| Compound | Case | Theory | Remark | log10 of the reactive uptake coefficient at 300 °C, excluding site blocking by the layer |
|---|---|---|---|---|
| loss of one N atom from adsorbed HCN to the Ru(0001) surface, leaving CH* and N*, at a nitrogen precoverage of 5.9 atoms per nm² | 1.02 nm² cell | harmonic transition-state theory on optB88-vdW//rev-vdW-DF2 | the same calculation in rev-vdW-DF2 missed its lab check on clean surfaces' barriers; the barrier may be too high, as the path starts above the reactants' lowest state; any barrier to entering the layer is left out | -5.4 |